First-principles data

| crystal | space group | case | theory | result |
|---|---|---|---|---|
| intermetallic Co$_3$Pd$_5$ | P4/mmm | +3% biaxial strain in the (001) plane | DFT (PBEsol) | volume 13.4 Å3/atom |
| intermetallic Li$_3$Sn | Fm$\bar{3}$m | - | hybrid DFT (HSE06) | mean density of states in a window of roughly ±0.2 eV centred on E$_F$ 0.273 states/eV per atom; mean magnitude of the group velocity on the Fermi surface 9.670 10⁵ m/s |
| intermetallic RhPd$_8$ | I4/mmm | +1.5% biaxial strain in the (001) plane | SCAN+rVV10 | computed band gap 0.00 eV |
| Cl$_2$CsHgNO$_3$ | P6$_3$/mmc | - | DFT (r2SCAN) | electron effective mass 1.07 m₀ |